Calculated properties

[Al(NMe2)3]2 adsorbed on bare Cu(111), molecular adsorption, coverage 0.67 nm⁻² by rev-vdW-DF2 -> shortest bond from adsorbate N to surface Cu 2.27 Å
clean amorphous InGaZnO4 surface, surface Ga atom (bonded to 4 O, and to N of the adsorbate; 2.0 Å below the adsorbate-free surface's top heavy atom) beside intact adsorbed Hf(NMe2)4, adsorbate coverage of 0.86 per nm² by r2SCAN ΔSCF on r2SCAN+rVV10 geometries (remark: its lab check passed, but had no case like this; one small patch, and a learned potential made the glass; partly dissociated, with a bond stretched by over 18%; its calibration, in a metal, may not carry over) -> Ga 2p3/2 XPS peak position on a binding-energy scale zeroed at the adsorbate-free surface's vacuum level and calibrated with one measured line 1123.05 eV
amorphous In-Ga-Zn oxide (In:Ga:Zn = 3:1:2), In atom (neighbours O at 2.07, 2.15, 2.16, 2.20 and 2.23 Å; nearest metal Zn at 3.23 Å; 4.2 Å from the defect) at interstitial H (charge 0; as H on metal; nearest metals Zn at 1.7 Å, In at 1.9 Å, In at 2.8 Å, Zn at 2.9 Å and Zn at 3.0 Å) by LAK on r2SCAN geometries (remark: a learned potential made the glass; the structure isn't a minimum in HSE06; this form is never the stable one in HSE06) -> s contribution to the local spin moment in the PAW sphere -0.004 electrons, p component of the local spin magnetization in the PAW sphere -0.004 electrons, d-projected spin population within the atomic PAW sphere 0.002 electrons
reaction Ir(C2H4)2Cp(g) + 4 AlH(CH3)2(g) → IrAl(s) + AlCp(g) + 2 Al(CH3)3(g) + 2 C2H4(g) + H2(g) + 2 CH4(g) by r2SCAN+rVV10//rev-vdW-DF2 (remark: this method missed its lab check, putting depositions too far uphill) -> ΔE_elec of reaction -4.47 eV, free energy change of the reaction at 200 °C, 1 bar of each gas -5.81 eV, free energy change of the reaction at 300 °C, 1 bar of each gas -6.11 eV, free energy change of the reaction at 400 °C, 1 bar of each gas -6.40 eV
cubic zinc-blende GaN with 16.7% of the cations substituted by Y, cell and ions relaxed to zero stress, single Ga40Y8N48 SQS cell by PBEsol (remark: not checked against measurements) -> energy above the wurtzite phase 43.1 meV per formula unit
gaseous Ir(CO)(CNMe)⁺, singlet, cation of: carbonyl(methyl isocyanide)iridium by ωB97M-V//ωB97X-D3(BJ) (remark: a ground state's spin is unsure; the ion may have a lower form) -> Eel(S = 1) − Eel(S = 0) 0.03 eV
amorphous In-Ga-Zn-O (In:Ga:Zn = 2:3:1), O atom (bonded to 2 In and 2 Zn; 3.80 Å from the defect) at an O vacancy (charge +2; the missing O was bonded to 2 In, 1 Ga and 1 Zn; nearest metals Ga at 1.7 Å, Zn at 2.1 Å, In at 2.4 Å, In at 2.5 Å and In at 3.5 Å) by HSE06 on r2SCAN geometries (remark: such values missed their lab check; a learned potential made the glass; includes a lasting rearrangement of the glass) -> NQCC C_Q for ¹⁷O -1.90 MHz
SiH2I2 on clean anatase TiO2(101), coverage 0.86 per nm², reacted: split into SiH2I (on O and Ti) and I (on Ti), 1 I-Si bond opened by RPBE-D3//r2SCAN+rVV10 (remark: not checked against measurements; other products may be lower) -> reactive chemisorption energy, gas-phase reference (negative = exothermic) -1.32 eV
CH3C(CH)O* → CH3CO* + CH* on Ir(111) by r2SCAN+rVV10//rev-vdW-DF2 (remark: not checked against measurements) -> reaction energy at infinite separation of the adsorbed species -0.59 eV
Se vacancy near the interface of h-BN on monolayer WSe2, 1.6 Å into the monolayer WSe2 from interface 2, at a site bonded to 3 W, Fermi level at the VBM of monolayer WSe2, against trigonal Se by HISS (remark: one site in one model; includes a wider rearrangement of the stack; not converged with the cell's size; not checked against measurements) -> defect formation energy in charge state -2 6.48 eV
Se + Br system (two neutral atoms in free space), lowest electronic state found, head-on collision, vs. center-of-mass energy by scalar-relativistic ωB97M-V (remark: not checked against measurements) -> classical turning point at 1 eV 1.815 Å, classical turning point at 3 eV 1.734 Å, classical turning point at 10 eV 1.575 Å, classical turning point at 30 eV 1.365 Å, classical turning point at 100 eV 1.089 Å, classical turning point at 300 eV 0.834 Å
bare Mo(110), ordered monolayer of the phosphonic acid C12H24F3O3P (R-PO(OH)2 → RPO3H* + ½ H2, R = 12,12,12-trifluorododecyl), 4.77 molecules per nm², 1 per cell by r2SCAN+rVV10 on rev-vdW-DF2 geometries (remark: this kind of calculation missed its lab check; such changes were mostly too negative) -> overlayer-induced change in work function ΔW -1.27 eV
near-interface O vacancy in interface model 2 of SiO2 on Si(001), 1.4 Å deep in the a-SiO2 layer measured from interface 1, bonded to 2 Si by HISS (remark: one site in one model; shallow levels aren't counted) -> q for all EF within the Si band gap 0.00 e
rock-salt magnesium monoxide, Mg-site Sc (Sc_{Mg}), ground-state configuration in each charge state by HSE06 (remark: not checked against measurements) -> elastic dipole P at charge +1, Fermi level at the valence band maximum, with Pij = P δij (positive for expansion of the host) 4.6 eV
aqueous cleavage of the Si-B bond of SiH2(OH)-BH3⁻ (a cluster model of boron-doped silicon) by HF2⁻, direct mechanism with no adduct intermediate, 3 additional explicit waters, etchant concentration 1 mol/L by PBE0-D3(BJ)/SMD//B3LYP-D4 (remark: this method missed its lab check; the change with temperature is unreliable; continuum solvation is poor at so high a charge) -> log10 of the Eyring rate constant per bond (s⁻¹) at 80 °C and 1 M etchant -4.5
gas-phase reaction e + TiF4(NH3) → NH3⁺ + TiF4 + 2e by B2GP-PLYP-D3(BJ)//ωB97X-D3(BJ) (remark: not checked against measurements) -> thermochemical reaction threshold ΔE(0 K) 10.82 eV